DFT results

Compound & Case & Functional & Remark & Result \\
\hline
gas-phase reaction Ru(hfac)3 + H2O → Ru(OH)(hfac)2 + Hhfac & hfac: hexafluoroacetylacetonato & PBE0-D3(BJ) & not checked against measurements; the saddle lies below the separated products; a lower saddle may have been missed; the barrier from the reactants' complex may be much higher & activation enthalpy at 298 K (one step, from separated reactants) 108.1 kJ/mol; activation entropy at 298 K and 1 bar (one step, from separated reactants) -139 J/(mol K) \\
4H-silicon carbide & Be substitutional on C, quasi-cubic C site, spin moment 2 μB in charge state 0 and 1 μB in charge state -1 & hybrid DFT (HSE06) & the same atoms are lower as another defect; the spin is unsure; the carrier changes its orbital on the way; from an extrapolated curve; such barriers missed their lab check, and real ones can be far lower & classical capture barrier from the configuration-coordinate curves (electron capture at charge 0) 0.61 eV; classical capture barrier from the configuration-coordinate curves (hole capture at charge -1) 0.97 eV \\
freestanding (011)-oriented Hf$_{0.5}$Zr$_{0.5}$O$_{2}$ thin film 8 cation layers thick, cut from the ferroelectric orthorhombic Pca2_1 phase & P along c, Hf and Zr ordered on alternate planes, adsorption of 1 × (F⁻ on the positive side, H⁺ on the negative side) per 37 Å² & r2SCAN+rVV10 & not checked against measurements & effective coordination number in cation layer 1 (counted from the polarization's positive face) 5.5; effective coordination number in cation layer 2 (counted from the polarization's positive face) 6.5; effective coordination number in cation layer 3 (counted from the polarization's positive face) 6.8; effective coordination number in cation layer 4 (counted from the polarization's positive face) 6.7; effective coordination number in cation layer 5 (counted from the polarization's positive face) 6.7; effective coordination number in cation layer 6 (counted from the polarization's positive face) 6.7 \\
clean h-La$_{2}$O$_{3}$(0001) & reaction La* + Hhfac(g) → La(hfac)* + H* (on O) at a top La atom (originally bonded to 6 O), 1.20 nm² surface cell & HSE06-D3(BJ)//r2SCAN+rVV10 & not checked against measurements & reaction energy of the ligand's uptake -2.34 eV \\
monoclinic gallium oxide & H–F complex (H$_\text{i}$–F$_\text{O}$), ground-state configuration in each charge state & DD-r2SCAN & the pair may not be bound; not checked against measurements & relaxation volume (charge +2, Fermi level at the valence band top) 4.0 Å³; relaxation volume (charge +2, Fermi level at the conduction band bottom) 18.3 Å³; slope of the formation energy with tensile biaxial strain in the (001) plane (charge +2, Fermi level at the valence band top) -60 meV/%; slope of the formation energy with tensile strain under uniaxial stress along [100] (charge +2, Fermi level at the valence band top) -3 meV/% \\
gaseous ReO2(OMe) & name: methoxodioxorhenium & ωB97M-V//ωB97X-D3(BJ) & - & Re 5d share of the extra electron's orbital in the relaxed anion 68 %; O 2p share of the extra electron's orbital in the relaxed anion 20 %; Re 6s share of the extra electron's orbital in the relaxed anion 4 %; share of the extra electron's orbital in the relaxed anion that lies outside the free atoms' occupied shells 5 %; root-mean-square radius of the extra electron's orbital in the relaxed anion 1.4 Å \\
the gas-phase dissociative electron attachment e⁻ + Hf(NH2)3(NMe2) → Hf(NH2)3⁻ + NMe2 & - & r2SCAN-D4//ωB97X-D3(BJ) & not checked against measurements & thermochemical threshold energy at 0 K 3.70 eV \\
gaseous ZrCl4(CO) & name: carbonyltetrachlorozirconium & ωB97M-V//ωB97X-D3(BJ) & - & Cl 3p share of the orbital emptied by vertical ionization 98 %; root-mean-square radius of the orbital emptied by vertical ionization 2.2 Å \\